At the MACE-MPA-0 (machine-learned potential) level, Cr3SnO8 (space group C2/m) shows a lowest optical phonon frequency at Γ (imaginary shown as negative) of 116.9 cm⁻¹.